DFT results

| Crystal | System | Functional | Remark | Surface stress along the 5.06 Å cell edge (tensile positive) [N/m] | τ_⊥ (surface stress normal to the 5.06 Å cell edge, tension positive) [N/m] | Absolute shear surface stress along the 5.06 Å lattice vector [N/m] |
|---|---|---|---|---|---|---|
| free-standing Hf₀.₅Zr₀.₅O₂ slab (parent phase: polar orthorhombic Pca21, orientation: (010), cation layers: 6) | polar axis c, Hf and Zr in alternate planes, with 1 × (O added as a peroxide) on each face per 27 Å² cell | r2SCAN+rVV10 | not checked against measurements | 3.58 | 3.90 | 0.05 |
| free-standing ZrO₂ slab (parent phase: polar orthorhombic Pca21, orientation: (100), cation layers: 5) | polar axis c, bare | r2SCAN+rVV10 | not checked against measurements; it may have no barrier to the lower form; only metastable | 0.74 | 0.88 | 0.03 |